Calculated properties

pristine (0001) facet of β-phase Si3N4, surface Si atom (bonded to 3 N, and to O of the adsorbate; 0.3 Å below the adsorbate-free surface's top heavy atom; one of 3 alike) beside intact adsorbed W(CO)6, surface concentration Γ = 0.67 nm⁻² by PBEsol ΔSCF on r²SCAN+rVV10 geometries (remark: its lab check passed, but had no case like this; the surface is metastable, as it has a lower form) -> EB(Si 2p3/2) (adsorbate-free surface E_vac = 0, calibrated to one experimental line) 107.34 eV, binding energy offset of the silicon 2p3/2 photoemission peak from the substrate's own peak 0.61 eV
bare Si(100) slab with p(2×2) dimer buckling, surface Si atom (bonded to 3 Si, and to Cl of the adsorbate; 0.3 Å below the adsorbate-free surface's top heavy atom; one of 3 alike) beside reacted MoCl5 (split into Cl3Mo (on Si) and 2 × Cl (on Si)), surface concentration Γ = 0.85 nm⁻² by r²SCAN ΔSCF on r²SCAN+rVV10 geometries (remark: its lab check passed, but had no case like this; other products may be lower) -> EB(Si 2p3/2) (adsorbate-free surface E_vac = 0, calibrated to one experimental line) 105.15 eV, binding energy offset of the silicon 2p3/2 photoemission peak from the substrate's own peak 0.90 eV, initial-state contribution to the Si 2p3/2 core-level shift relative to the substrate peak 0.69 eV, final-state contribution to the Si 2p3/2 core-level shift relative to the substrate peak 0.21 eV